DFT results

An O atom (bonded to 1 In, 1 Ga and 2 Zn; 2.48 Å from the defect) at an O vacancy holding one H (charge +1; as H on metal; the missing O was bonded to 3 In and 1 Ga; nearest metals Ga at 1.9 Å, In at 2.2 Å, In at 2.4 Å, In at 2.6 Å and Ga at 3.6 Å) in a-InGaZnO4 was studied in DFT (r2SCAN) (remark: not checked against measurements; a learned potential made the glass; without the cell's charged background, about 0.2 eV higher per unit of positive charge; with the core hole its sign may differ), where its initial-state O 1s core-level shift (CLS) from the mean O binding energy in the defect-free film equals 0.71 eV and its initial-state chemical shift of the O 1s XPS binding energy from the same atom's defect-free value equals 0.34 eV.
Within HSE06+rVV10 on r2SCAN+rVV10 geometries, single Li atom on freestanding h-BN monolayer with a 21.8° tilt grain boundary of pentagon-heptagon (5-7) pairs containing B-B bonds (where it lands from above, in a periodic sheet of 96 atoms) (remark: the cell has a second, opposite boundary) is found to have a HOMO energy relative to the vacuum level on the atom's side of -3.05 eV and a LUMO level, with the atom-side vacuum level as zero of -1.51 eV.
the SiCl3N(C(CH3)(NCH(CH3)2))(CH(CH3)2) surface species on (100)-oriented, Co/Si-terminated CoSi was studied in r2SCAN+rVV10//rev-vdW-DF2 (remark: the same calculation in rev-vdW-DF2 missed its lab check; a lower, chelated state may have been missed; the slab's lower magnetic state isn't used), where its adsorption energy (negative values indicate binding) equals -1.12 eV and its formation energy relative to CH4(g), NH3(g), SiH4(g), HCl(g) and H2(g) equals 3.39 eV.
the vapor-phase ligand metathesis of TaF5 with Al(CH3)2Cl giving TaClF4 and Al(CH3)2F was studied in CCSD(T)//ωB97X-D3(BJ) (remark: not checked against measurements), where its 298 K reaction enthalpy equals 6.2 kJ/mol.
Within DFT (r2SCAN), a body-centered cubic W0.5Mo0.5 random alloy midway through 1/2[1-11] slip on the (110) plane (without segregation) (remark: not checked against measurements) is found to have a generalised stacking fault energy of 1759 mJ/m².
Within HSE06-D3(BJ)//r2SCAN+rVV10 with a ωB97M-V cluster correction, the reaction Si2H6(g) → SiH3* + SiH3* (dissociative adsorption; SiH3 goes to the As atom and SiH3 to the Si atom) at the two atoms of one dimer (bare Si and bare As) on 2×1-reconstructed Si(001), otherwise H-terminated (2.36 nm² cell) (remark: not checked against measurements) is found to have a ΔE_ads before reaction (negative if bound) of -0.46 eV.
Cl on Te's site in rhombohedral Sb2Te3 (R-3m) (on the 3a site with 6 Sb neighbours at a mean 3.17 Å) was studied in r2SCAN+rVV10, where its Bader charge of the Cl atom in charge state +1 equals -0.68 e.
the reaction CHC(C)O* → CCO* + CH* on Ir(211) was studied in r2SCAN+rVV10//rev-vdW-DF2 (remark: the same calculation in rev-vdW-DF2 missed its lab check), where its activation barrier relative to the adsorbed reactant equals 0.97 eV.
Interstitial H in zinc blende BP (with the pure elements as reservoirs) was studied in hybrid DFT (HSE06) (remark: not checked against measurements), where its defect formation energy E^f for a mid-gap Fermi level equals 2.67 eV, its energetically most favorable charge state, Fermi level halfway between VBM and CBM equals 0.00 e, its formation energy at the VBM for charge state +1 equals 1.70 eV, its formation energy at the VBM for charge state 0 equals 2.67 eV and its formation energy at the VBM for charge state -1 equals 3.99 eV.
the gas-phase reaction AlH2(NHMe) → AlH3 + HN=CH2 was studied in transition-state theory on r2SCAN-D4//PBE0-D3(BJ) (remark: not checked against measurements; the saddle lies below the separated products), where its base-10 logarithm of the high-pressure limiting rate constant (in s⁻¹) at 200 °C equals -6.3, its base-10 logarithm of the high-pressure limiting rate constant (in s⁻¹) at 300 °C equals -2.2 and its base-10 logarithm of the high-pressure limiting rate constant (in s⁻¹) at 400 °C equals 0.6.
An O atom (bonded to 1 In and 3 Zn; 3.33 Å from the defect) at an O vacancy (charge 0; the missing O was bonded to 4 Zn; nearest metals Zn at 1.4 Å, Zn at 1.7 Å, Zn at 2.1 Å, Zn at 2.5 Å and Zn at 3.6 Å) in amorphous oxide of In and Zn in the atomic ratio 1:5 was studied in LAK on r2SCAN geometries (remark: such values missed their lab check; a learned potential made the glass), where its ¹⁷O quadrupolar coupling constant C_Q equals 1.70 MHz.
the gas-phase ligand exchange RuCl4 + AlH3 → RuHCl3 + AlH2Cl was studied in ωB97X-D3(BJ), where its r(Al–Cl) for the bond formed in the second product equals 2.10 angstrom, its Mayer bond index for the Al-Cl bond formed in the second product equals 1.18 and its partial atomic charge of aluminum in the second product (Hirshfeld method) equals 0.52 e.
the gas-phase dissociation AlH2(iBu)⁺ → AlH2 + iBu⁺ (rearranged) was studied in ωB97M-V//ωB97X-D3(BJ) (remark: not checked against measurements), where its ΔE_diss(0 K) equals 1.11 eV.
the (001) surface of tetragonal (P42/nmc) ZrO2 (indexed on the primitive cell, bare, lowest termination found) was studied in r2SCAN+rVV10 (remark: not checked against measurements), where its surface energy equals 1.65 J/m².
Within HSE06 ΔSCF on r2SCAN geometries, a substitutional Al impurity at the Hf site in monoclinic HfO2 (P2_1/c) (charge -1, atom: O with 3 Hf at 2.05 to 2.10 Å, 2.8 Å from the defect) (remark: such values missed their lab check) is found to have an O 1s core-level shift relative to the same site in the perfect crystal of -0.90 eV and an O 1s core-level shift with respect to the site-averaged pristine bulk value of -0.64 eV.
Within vdW-DF2, AlMe2Cl on the (0001) face of bare Co (coverage 1.19 per nm², intact) (remark: the same calculation in r2SCAN+rVV10 missed its lab check; partly dissociated, with a bond stretched by over 18%; at best metastable, as a reacted form is lower in r2SCAN+rVV10) is found to have an E_ads (vs. ½ [AlMe2Cl]2) of -0.21 eV.
Within scalar-relativistic r2SCAN, a neutral Ca atom interacting with a neutral Os atom in vacuum (lowest electronic state found, the interaction energy over the bare nuclei's repulsion) (remark: not checked against measurements) is found to have a screening function of the repulsive pair potential at 0.3 Å of 0.119, a screening function of the repulsive pair potential at 0.35 Å of 0.0926, a screening function of the repulsive pair potential at 0.4 Å of 0.0727, a screening function of the repulsive pair potential at 0.45 Å of 0.0574, a screening function of the repulsive pair potential at 0.5 Å of 0.0459 and a screening function of the repulsive pair potential at 0.6 Å of 0.0304.
Within r2SCAN+rVV10 on rev-vdW-DF2 geometries, an ordered monolayer of the silanetriol C12H12O3Si (O-H* + R-Si(OH)3 → O-Si(OH)2R* + H2O, R = biphenyl-4-yl) on α-Al2O3(0001) hydroxylated to 15.3 bridge-bonded OH per nm² (5.11 molecules per nm², 2 per cell) (remark: not checked against measurements; the silanes aren't cross-linked) is found to have a monolayer formation energy per molecule from the uncoated substrate and the vapor (negative values favorable) of 0.22 eV.
Within r2SCAN-D4//ωB97X-D3(BJ), gaseous Mo(CO)3⁺ (doublet, cation of: tricarbonylmolybdenum) is found to have an E_elec(S = 3/2) − E_elec(S = 1/2) of 0.44 eV.
Within hybrid DFT (HSE06), a substitutional Cl impurity at the C site in 3C-SiC (3C polytype, charge +2, spin 1/2, about Td symmetry) (remark: the cell is far too small for this state) is found to have a total spin population on the C atoms of 0.19 electrons, a total spin population on the Cl atoms of 0.01 electrons and a total spin population on the Si atoms of 0.80 electrons.
Within r2SCAN-D4/SMD//B3LYP-D4 with no outer waters, the formation of [Co(C3H3N2)(H2O)5]²⁺ from [Co(H2O)6]³⁺ and C3H3N2⁻ in aqueous solution with release of H2O (ligand, in any protonation state: imidazole) (remark: the same calculation in ωB97M-V/SMD missed its lab check; the method's mean absolute error on like measurements is 8.8 log units; a ligand is largely a radical, so the oxidation state is only formal) is found to have a log10 of the association constant at 25 °C of 26.9.
Within HSE06 + Boltzmann transport with a constant mean free path, Ta6Ga5 (P6_3/mmc) (r2SCAN structure) (remark: not checked against measurements) is found to have a transverse orbital magnetoresistance ratio averaged over three axes for field times mean free path of 100 T nm of 2.4 %, a transverse orbital magnetoresistance ratio averaged over three axes for field times mean free path of 1000 T nm of 57 %, a three-axis-averaged longitudinal orbital magnetoresistance at Bλ = 100 T·nm of 1.4 % and a three-axis-averaged longitudinal orbital magnetoresistance at Bλ = 1000 T·nm of 23 %.
the bcc W(110)/C (12.3 atoms/nm²)/bcc W(110) interface (listed from the bottom up, close-packed rows parallel) was studied in LAK + Landauer transport (remark: the same calculation in r2SCAN missed its lab check on sharp joins of pure metals; an idealized interface), where its specific resistance equals 1.41 fΩ m², its average electron reflection coefficient equals 49.6 % and its Landauer–Büttiker conductance per unit area equals 0.3510 ×10¹⁵ S/m².
The etch step (*Si)GeH2F + HF(g) + H2O(g) → *SiH + GeH2F2(g) + H2O(g) (HF breaking the last Ge-Si back bond, with H2O as the proton's relay) on Si(111) with a single hydrogen atom chemisorbed on each first-layer silicon atom (1.15 nm² cell) was studied in transition-state theory on HSE06-D3(BJ)//r2SCAN+rVV10 with a CCSD(T) cluster correction (remark: r2SCAN+rVV10 missed its lab check on barriers), where its log₁₀ of the surface reaction rate constant k (s⁻¹) from the adsorbed state at 25 °C equals -27.9, its log₁₀ of the surface reaction rate constant k (s⁻¹) from the adsorbed state at 250 °C equals -11.5 and its log₁₀ of the surface reaction rate constant k (s⁻¹) from the adsorbed state at 600 °C equals -2.8.